compound	case	functional	remark	mean energy of reaction for building up this coverage from zero [eV]	incremental reaction energy, averaged from 9.1 per nm² up to this coverage [eV]
Cu(111) slab, initially bare, with I surface coverage of 13.7 atoms per square nanometre	reaction 1/2 I2(g) → I(surface), 0.66 nm² surface cell	RPBE//r2SCAN+rVV10	r2SCAN+rVV10 missed its lab check; a rebuilt layer, which a real surface needn't reach; r2SCAN+rVV10's magnetism here may be an artefact	-0.50	-0.15